Calculated properties

1. Rh3NiSr2 in R-3m, (0001)-oriented surface: DFT (r2SCAN) (remark: on (0001), O next to Sr, H to Rh and Sr) barrier to splitting adsorbed H2O in r2SCAN 0.16 eV, transition-state energy for splitting H2O in r2SCAN -0.755 eV
2. Ru3ThB2 in P6/mmm, (11-21)-oriented surface: DFT (r2SCAN) (remark: on (11−21), next to Ru and Th) barrier to splitting adsorbed H2O in r2SCAN 0.26 eV, transition-state energy for splitting H2O in r2SCAN -0.673 eV
3. LiZnGe in P-6m2, (0001) surface: DFT (r2SCAN) (remark: on the Li side of (0001), O next to Li, H to Ge and Li) barrier to splitting adsorbed H2O in r2SCAN 0.58 eV, transition-state energy for splitting H2O in r2SCAN -0.016 eV
4. Ru2TaTi in Fm-3m, (110)-oriented surface: DFT (r2SCAN) (remark: on (110), O next to Ti, H to Ru and Ti) barrier to splitting adsorbed H2O in r2SCAN 0.32 eV, transition-state energy for splitting H2O in r2SCAN -0.671 eV
5. Cu11Y3 in Immm, (011)-oriented surface: DFT (r2SCAN) (remark: on (011), O next to Y, H to Cu and Y) barrier to splitting adsorbed H2O in r2SCAN 0.41 eV, transition-state energy for splitting H2O in r2SCAN -0.49 eV, energy of H2O's fragments side by side in r2SCAN -2.41 eV
6. CoPr5Sb2 in Pnma, (011)-oriented surface: DFT (r2SCAN) (remark: on (011), O next to Pr, H to Co and Pr) barrier to splitting adsorbed H2O in r2SCAN 0.07 eV, energy of H2O's fragments side by side in r2SCAN -2.70 eV, transition-state energy for splitting H2O in r2SCAN -0.78 eV
7. NbSnS2 in P63/mmc, (0001)-oriented surface: DFT (r2SCAN) (remark: on the Sn side of (0001), next to Sn) barrier to splitting adsorbed H2O in r2SCAN 1.52 eV, barrier to splitting gaseous H2O in r2SCAN 1.46 eV, energy of H2O's fragments side by side in r2SCAN 1.02 eV, transition-state energy for splitting H2O in r2SCAN 1.46 eV
8. SnZnCu2Se4 in I-42m, (001)-oriented surface: DFT (r2SCAN) (remark: on (001), O next to Cu, H to Se) barrier to splitting adsorbed H2O in r2SCAN 1.92 eV, barrier to splitting gaseous H2O in r2SCAN 1.54 eV, energy of H2O's fragments side by side in r2SCAN 1.38 eV, transition-state energy for splitting H2O in r2SCAN 1.536 eV
9. Pt4Mn in I4/m, (121)-oriented surface: DFT (r2SCAN) (remark: on (121), O next to Mn, H to Pt) barrier to splitting adsorbed H2O in r2SCAN 0.83 eV, barrier to splitting gaseous H2O in r2SCAN 0.14 eV, energy of H2O's fragments side by side in r2SCAN -0.21 eV, transition-state energy for splitting H2O in r2SCAN 0.141 eV
10. Ti2TaTl in P4/mmm, (001) surface: DFT (r2SCAN) (remark: on the Ti side of (001), nearest to Ti) barrier to splitting adsorbed H2O in r2SCAN 0.14 eV, transition-state energy for splitting H2O in r2SCAN -0.688 eV
11. Cu3AsS4 in P-43m, (111)-oriented surface: DFT (r2SCAN) (remark: on the Cu3As side of (111), O next to As, H to S) barrier to splitting adsorbed H2O in r2SCAN 1.15 eV, barrier to splitting gaseous H2O in r2SCAN 0.88 eV, energy of H2O's fragments side by side in r2SCAN 0.59 eV, transition-state energy for splitting H2O in r2SCAN 0.884 eV
12. Rh5Si3 in Pbam, (041) surface: DFT (r2SCAN) (remark: on (041), O next to Si, H to Rh) barrier to splitting adsorbed H2O in r2SCAN 0.82 eV, barrier to splitting gaseous H2O in r2SCAN 0.17 eV, energy of H2O's fragments side by side in r2SCAN -0.83 eV, transition-state energy for splitting H2O in r2SCAN 0.173 eV
13. V5Se4 in C2/m, (20-1)-oriented surface: DFT (r2SCAN) (remark: on (20−1), O next to V, H to Se) barrier to splitting adsorbed H2O in r2SCAN 2.36 eV, barrier to splitting gaseous H2O in r2SCAN 1.50 eV, energy of H2O's fragments side by side in r2SCAN 1.25 eV, transition-state energy for splitting H2O in r2SCAN 1.502 eV
14. Hf4C3 in C2/c, (24-1) surface: DFT (r2SCAN) (remark: on (24−1), O next to Hf, H to C and Hf) barrier to splitting adsorbed H2O in r2SCAN 0.21 eV, transition-state energy for splitting H2O in r2SCAN -0.674 eV
15. Sn3AuBa in I4mm, (112)-oriented surface: DFT (r2SCAN) (remark: on the Sn side of (112), O next to Ba, H to Sn) barrier to splitting adsorbed H2O in r2SCAN 1.20 eV, barrier to splitting gaseous H2O in r2SCAN 0.51 eV, transition-state energy for splitting H2O in r2SCAN 0.513 eV
16. NiW3B3 in Cmcm, (130)-oriented surface: DFT (r2SCAN) (remark: on (130), O next to W, H to Ni and W) barrier to splitting adsorbed H2O in r2SCAN 0.67 eV, energy of H2O's fragments side by side in r2SCAN -1.27 eV, transition-state energy for splitting H2O in r2SCAN -0.181 eV